Simulation summary

orthorhombic dinickel silicide (Ni2Si) (Pnma), S_i diffusion
functional: r²SCAN+rVV10 on rescaled r²SCAN geometries
remark: not checked against measurements; the small cell strains the interstitial, raising its energy; the small cell strains the saddle, raising its energy; an unconverged hop may be higher
migration energy Em along [010] excluding zero-point energy: 0.16 eV
ZPE-corrected migration barrier in the [010] direction (ZPE from r2SCAN): 0.15 eV

orthorhombic iridium monosilicide (IrSi) (Pnma), F_i diffusion, stable configuration: substitutional F on the Si sublattice plus the ejected Si atom
functional: r2SCAN
remark: not checked against measurements; the barrier along one axis is at rougher settings; one hop wasn't confirmed by a DFT saddle, so a barrier may be higher
migration energy Em along [010] excluding zero-point energy: 0.51 eV
zero-point-corrected activation energy for migration in the [010] direction: 0.49 eV